Task: estimate the HSE12 result for the (110) tetragonal Fe₅Pt₂Pd₂Ni surface (#99) (3.7 Å film).
Answer: calculated band gap 0.0 eV

Task: estimate the vdW-DF-cx result for a titanium atom occupying an aluminum lattice site in B2 IrAl (1 in 16) (remark: doubtful: the average over energy may be far from the value at the Fermi level itself, and can even change the other way).
Answer: density of states within about 0.4 eV of the Fermi level 0.473 states/eV per atom

Task: estimate the HSE12s result for a neutral copper interstitial in rhombohedral Sr₃Rh₂Cu (#167) (24-atom cell).
Answer: density of states within about 0.4 eV of the Fermi level 0.372 states/eV per atom

Q: What does HSE give for TiW2Mo4Al (R-3m)?
A: The density of states within about 0.4 eV of the Fermi level is 0.644 states/eV per atom.

Q: What does r²SCAN give for the (10-10) surface of CsKNa2Te2 (P-3m1) (13.9 Å film)?
A: The electron affinity is 2.4 eV.

Q: What does LDA give for tetragonal CaLaRh₂ (#123)?
A: The density of states within about 0.4 eV of the Fermi level is 0.450 states/eV per atom.

Task: estimate the HSE result for a (101̄0) slab of Fe₂Ge (about 11 Å thick).
Answer: density of states within about 0.2 eV of the Fermi level 0.303 states/eV per atom, spin polarisation near the Fermi level -14.91 % and largest spin moment on one atom 3.108 μB

Task: estimate the r²SCAN result for rhombohedral Fe₃Co₃Ni (#160).
Answer: volume 11 Å³/atom

Q: What does GGA-PBEsol give for an arsenic atom occupying a germanium lattice site in hexagonal LaAuGe (#187) (1 in 12)?
A: The density of states within about 0.4 eV of the Fermi level is 0.638 states/eV per atom.

Task: estimate the optB88-vdW result for a selenium atom occupying a phosphorus lattice site (site 2 of 2) in orthorhombic La₄P₃F (#65) (1 in 12) (remark: doubtful: the cells may differ in a second way, such as a distortion that only some of them made, so their differences needn't come from the stated change).
Answer: density of states within about 0.4 eV of the Fermi level 0.423 states/eV per atom

Q: What does HSE give for Ag substituting for Cd (site 1 of 3) in Cd3Zn2S4Te (C2) (1 in 9) (remark: doubtful)?
A: The calculated widest gap near the Fermi level is 0.956 eV.

Q: What does HSE give for the (010) monoclinic Y₂ZnSn surface (#11) (4.2 Å film)?
A: The density of states within about 0.2 eV of the Fermi level is 0.930 states/eV per atom.

Task: estimate the HISS result for a (001) slab of ZrGa₂Al₃ (about 12 Å thick (on the ordered crystal's own axes)).
Answer: density of states within about 0.2 eV of the Fermi level 0.254 states/eV per atom

Task: estimate the r²SCAN result for monoclinic ordered Al₀.₂₅Ga₀.₇₅As₀.₂₅Sb₀.₇₅ (#8).
Answer: lattice constant a 7.369 Å, lattice constant b 4.256 Å, lattice constant c 14.04 Å, density 5.100 g/cm³, mean distance to the nearest neighbour 2.583 Å and mean distance from Al to its 4 nearest neighbours 2.645 Å

Q: What does GGA-PBEsol give for an iron atom occupying a tellurium lattice site in alpha-TeO₂ (#92) (1 in 16)?
A: The substitution energy is 0.8 eV.

Q: What does GGA-PBEsol give for La3IrNi2Zn3 (P-62m) (remark: without LO-TO splitting)?
A: The highest zone-center phonon is 182 cm-1.

Q: What does HSE give for a nickel atom occupying a boron lattice site in hexagonal Ca₃BPO₃ (#194) (1 in 6)?
A: The substitution energy is 6.3 eV.

Task: estimate the GGA-PBEsol result for a neutral hydrogen interstitial defect in rhombohedral MgFeCr₃AlO₈ (#160) (28-atom cell, from the pure elements) (remark: not the ground state).
Answer: formation energy 1.2 eV

Q: What does LAK give for trigonal BaSr₂Al₂SnO₉ (#164) (remark: doubtful: it includes the strain energy of another functional's geometry)?
A: The formation energy is -2.7 eV/atom.

Task: estimate the HISS result for the (10-10) surface of MgHf2Pt4Zn (R-3m) (6.5 Å film).
Answer: work function 3.9 eV

Task: estimate the optB88-vdW result for S substituting for N in TiWN (I41md) (1 in 10).
Answer: density of states within about 0.4 eV of the Fermi level 0.551 states/eV per atom

Q: What does PET-OMat-S (machine-learned potential) give for the (110) tetragonal Ti₅Mn₄Cu surface (#123) (8.4 Å film)?
A: The surface energy is 2.1 J/m2.

Q: What does r²SCAN give for Co substituting for Al in Pt2CuAl (P4/mmm) (1 in 8)?
A: The density of states within about 0.4 eV of the Fermi level is 0.270 states/eV per atom, the spin polarisation near the Fermi level is -13.32 %, the net spin moment of the cell is 2.656 μB and the largest spin moment on one atom is 2.228 μB.

Q: What does r²SCAN give for the (010) monoclinic ordered MgHf₀.₅Zr₁.₅N₃ surface (#12) (9.5 Å film)?
A: The surface energy is 2.5 J/m2.

Q: What does r²SCAN give for the (100) tetragonal CaRh₂GaSi surface (#129) (8.2 Å film)?
A: The mean distance to the nearest neighbour is 2.501 Å, the distance between the film's outermost nuclei is 6.314 Å and the shortest distance between two atoms is 2.304 Å.

Task: estimate the r²SCAN result for a 2D form of BiSb₃Se₄Te₂.
Answer: lattice constant a 4.136 Å, lattice constant b 7.238 Å and height between the outermost atoms 7.303 Å

Q: What does HSE give for orthorhombic ordered HgS₀.₂₅Se₀.₇₅ (#31)?
A: The calculated gap between filled and empty levels is 0.041 eV.

Q: What does HSE give for TaVPd6 (P4/mmm)?
A: The density of states within about 0.4 eV of the Fermi level is 0.197 states/eV per atom and the largest spin moment on one atom is 2.215 μB.

Q: What does PET-OMat-S (machine-learned potential) give for tetragonal LaPd₂GaGe (#129)?
A: The volume is 20 Å³/atom.

Task: estimate the PBEsol+SOC result for tetragonal CePt₂RhB (#123).
Answer: magnetic moment 0.1 μB/atom

Q: What does r²SCAN give for hexagonal AmCl₃ (#176) (remark: doubtful)?
A: The density of states within about 0.2 eV of the Fermi level is 1.104 states/eV per atom and the spin polarisation near the Fermi level is 100 %.

Task: estimate the LDA result for rhombohedral Ca₄Ag₃Bi (#166) (remark: doubtful: it includes the strain energy of another functional's geometry).
Answer: formation energy -0.5 eV/atom